Within r2SCAN meta-GGA, Mn2Ru3Si in Immm is found to have a formation energy of -0.4 eV atom⁻¹.